1. cesium silver chloride Cs2AgCl (Cmcm, No. 63), neutral Cs vacancy (7-fold site), 40-atom supercell, referenced to the pure elements: HSE06 (remark: doubtful: it includes the strain energy of another functional's geometry) E_form 1.03 eV